{"compound": "CrNbN2", "space_group": "P-6m2", "system": "spins ferromagnetic", "method": "PW91", "density of states within about 0.4 eV of the Fermi energy [states/eV per atom]": 0.561, "spin polarization near the Fermi level [%]": 54.88, "maximum local spin moment [Bohr magnetons]": 0.762}
{"compound": "Sn5Cu6", "space_group": "C2/c", "system": "ε_biax = +3% in the (001) plane, all other strains zero", "method": "r2SCAN", "density of states within about 0.4 eV of the Fermi energy [states/eV per atom]": 0.334, "average in-plane stress (tensile positive) [GPa]": 5.585}
{"compound": "NaVS2", "space_group": "C2/m", "system": "+3% biaxial strain in the (001) plane", "method": "PBE", "remark": "doubtful", "density of states within about 0.4 eV of the Fermi energy [states/eV per atom]": 0.717}
{"compound": "RhCo5", "space_group": "Pmm2", "system": "cell parameters taken from Ru5Rh", "method": "LDA", "density of states within about 0.4 eV of the Fermi energy [states/eV per atom]": 1.377, "spin polarization near the Fermi level [%]": -54.54, "maximum local spin moment [Bohr magnetons]": 1.883}